Simulation summary

crystal & symmetry & system & theory & remark & ²⁹Si a$_{iso}$ [MHz] & axial spin-dipolar term b of the ²⁹Si A-tensor (A∥ = a$_{iso}$ + 2b) [MHz] \\
\hline
Si & - & complex of substitutional Au and substitutional Sb, charge 0, spin 1, about C3v symmetry, nucleus: Si with 3 Si at 2.31 to 2.35 Å and 1 Au at 2.39 Å, 2.39 Å from the atom with the most spin, mean of 3 alike & HSE06 hybrid DFT & the ground state is unsure; the isotropic part lacks core polarization & -49.0 & -15.3 \\
beta-Si$_{3}$N$_{4}$ & P6$_{3}$/m, No. 176 & complex of C replacing Si and Mg replacing Si, charge -1, spin 1/2, about C1 symmetry, nucleus: Si with 4 N at 1.68 to 1.75 Å, 3.25 Å from the atom with the most spin & DD-PBE0 on HSE06 geometries & the isotropic part lacks core polarization & 12.4 & -0.65 \\
3C-SiC & F$\bar{4}$3m, No. 216 & complex of P replacing Si and a Si vacancy defect, 3C polytype, charge 0, spin 3/2, about Cs symmetry, nucleus: Si with 4 C at 1.84 to 1.90 Å, 3.72 Å from the atom with the most spin, mean of 2 alike & PBEsol on HSE06 geometries & the isotropic part lacks core polarization & 6.99 & 0.07 \\
α-quartz SiO2 & P3221 & N on O's site next to Zr on Si's site, charge +2, spin 1/2, about C1 symmetry, nucleus: Si with 4 O at 1.58 to 1.74 Å, 2.74 Å from the atom with the most spin & PBEsol on HSE06 geometries & the isotropic part lacks core polarization & 5.97 & -1.10 \\
sinoite (Si$_{2}$N$_{2}$O) & - & Bi replacing Si, charge 0, spin 1/2, about C1 symmetry, nucleus: Si with 1 O at 1.61 Å and 3 N at 1.68 to 1.75 Å, 4.83 Å from the atom with the most spin & DD-PBE0 on HSE06 geometries & the isotropic part lacks core polarization & 7.75 & -1.32 \\
zinc-blende Si$_{0.5}$Ge$_{0.5}$ & F$\bar{4}$3m, No. 216 & Mn replacing Si, an ordered alloy, charge +1, spin 1, about Td symmetry, nucleus: Si with 4 Ge at 2.40 Å, 5.55 Å from the atom with the most spin, mean of 6 alike & HSE06 hybrid DFT & may be spin-contaminated; the isotropic part lacks core polarization & -0.66 & -0.25 \\
alpha-Al2O3 & R-3c & Si on Al's site next to interstitial O, charge 0, spin 1/2, about C1 symmetry, nucleus: Si with 6 O at 1.70 to 1.95 Å, part of the defect, 3.72 Å from the atom with the most spin & r2SCAN on HSE06 geometries & this charge is never the stable one; the isotropic part lacks core polarization & -17.1 & -1.33 \\
h-BN & P63/mmc & Be on B's site next to Si on B's site, at the measured lattice, charge +1, spin 1/2, about C1 symmetry, nucleus: Si with 4 N at 1.63 to 1.99 Å, part of the defect, 4.06 Å from the atom with the most spin & r2SCAN on HSE06 geometries & the isotropic part lacks core polarization & 2.71 & -0.17 \\